Task: estimate the r²SCAN+rVV10 result for single Cr atom on freestanding pristine graphene (at its landing site).
Answer: net Bader charge of Cr 0.28 e, local magnetic moment on the Cr atom from Hirshfeld partitioning 5.40 μ_B, N↑ − N↓ 6 μ_B and nearest-neighbour Cr–C distance 2.43 Å

Q: What does r²SCAN give for Cr_Cu at the (111) intrinsic stacking fault in Cu in Fm-3m?
A: The QTAIM charge of Cr in the site adjacent to the fault plane is 0.75 e, the shortest interatomic distance from Cr at the site adjacent to the fault plane (closest site) is 2.562 Å, the Q_Bader(Cr), far from the fault is 0.75 e, the nearest-neighbor distance of Cr far from the fault is 2.56 Å and the relaxation volume Ω_rel in the bulk-like region distant from the fault is 3.9 Å^3.

Task: estimate the r²SCAN+rVV10 result for one Cr atom on free-standing monolayer 1H-WSe2 with one W vacancy (where it lands from below).
Answer: net Bader charge of Cr 1.07 e, local magnetic moment on the Cr atom from Hirshfeld partitioning 1.57 μ_B, N↑ − N↓ 0 μ_B and nearest-neighbour Cr–Se distance 2.46 Å

Q: What does r²SCAN+rVV10 give for isolated Cr atom on suspended pristine single-layer h-BN (at its landing site)?
A: The net Bader charge of Cr is 0.10 e, the local magnetic moment on the Cr atom from Hirshfeld partitioning is 5.64 μ_B, the N↑ − N↓ is 6 μ_B and the nearest-neighbour Cr–N distance is 2.62 Å.